Simulation summary

LAK on r²SCAN geometries predicts that a Zn atom (neighbours O at 1.95, 1.95, 1.96 and 2.00 Å; nearest metal In at 3.00 Å; 4.76 Å from the defect) at an O vacancy (charge +1; the missing O was bonded to 2 Ga and 1 Zn; nearest metals Ga at 1.8 Å, Zn at 2.0 Å, Ga at 2.6 Å, Ga at 3.0 Å and Zn at 3.5 Å) in amorphous InGaZnO4 (cooled at 3 K/ps) (remark: not checked against measurements; a learned potential made the glass; the isotropic part lacks core polarization; this form is never the stable one in HSE06) has a ⁶⁷Zn Fermi contact coupling constant of 11.8 MHz, a smallest-magnitude principal value of the ⁶⁷Zn hyperfine tensor of 10.7 MHz, a ⁶⁷Zn hyperfine coupling Ayy (intermediate-magnitude principal value) of 11.1 MHz and a principal value of A(⁶⁷Zn) with the largest magnitude of 13.8 MHz. HSE06 on r²SCAN geometries gives a Zn atom (neighbours O at 1.87, 1.94 and 2.02 Å; nearest metal Zn at 2.65 Å; 2.05 Å from the defect) at an O vacancy (charge +1; the missing O was bonded to 1 Ga and 3 Zn; nearest metals Zn at 1.4 Å, Zn at 2.1 Å, Zn at 2.2 Å, Ga at 2.3 Å and Zn at 3.4 Å) in a-Ga-Zn-O (cation ratio Ga:Zn = 1:5) (remark: not checked against measurements; a learned potential made the glass; the isotropic part lacks core polarization; this form is never the stable one in HSE06) a ⁶⁷Zn Fermi contact coupling constant of 185 MHz, a smallest-magnitude principal value of the ⁶⁷Zn hyperfine tensor of 173 MHz, a ⁶⁷Zn hyperfine coupling Ayy (intermediate-magnitude principal value) of 176 MHz and a principal value of A(⁶⁷Zn) with the largest magnitude of 207 MHz. LAK on r²SCAN geometries predicts that a Zn atom (neighbours O at 1.84, 1.89 and 1.91 Å; nearest metal Zn at 2.97 Å; 4.65 Å from the defect) at an O vacancy (charge +1; the missing O was bonded to 1 Ga and 3 Zn; nearest metals Zn at 1.8 Å, Ga at 1.8 Å, Zn at 2.4 Å, Zn at 2.7 Å and Zn at 3.3 Å) in In-Ga-Zn oxide (amorphous, 1:3:6 metal atomic ratio) (remark: not checked against measurements; a learned potential made the glass; the isotropic part lacks core polarization; this form is never the stable one in HSE06) has a ⁶⁷Zn Fermi contact coupling constant of 13.9 MHz, a smallest-magnitude principal value of the ⁶⁷Zn hyperfine tensor of 12.6 MHz, a ⁶⁷Zn hyperfine coupling Ayy (intermediate-magnitude principal value) of 13.7 MHz and a principal value of A(⁶⁷Zn) with the largest magnitude of 15.4 MHz. LAK on r²SCAN geometries gives a Zn atom (neighbours O at 1.91, 1.95 and 2.00 Å; nearest metal Zn at 2.77 Å; 1.84 Å from the defect) at an O vacancy (charge +1; the missing O was bonded to 4 Zn; nearest metals Zn at 1.8 Å, Zn at 2.0 Å, Zn at 2.1 Å, Ga at 2.9 Å and Zn at 3.0 Å) in a-Ga-Zn-O (cation ratio Ga:Zn = 1:2) (remark: not checked against measurements; a learned potential made the glass; the isotropic part lacks core polarization; this form is never the stable one in HSE06) a ⁶⁷Zn Fermi contact coupling constant of 130 MHz, a smallest-magnitude principal value of the ⁶⁷Zn hyperfine tensor of 119 MHz, a ⁶⁷Zn hyperfine coupling Ayy (intermediate-magnitude principal value) of 123 MHz and a principal value of A(⁶⁷Zn) with the largest magnitude of 147 MHz.